Calculated properties

According to rSCAN, HfTe (space group P4/nmm) (+3.6% (001) biaxial strain) has a density of states within about 0.2 eV of the Fermi level of 0.548 states/eV per atom and a mean Fermi velocity of 3.162 10⁵ m/s.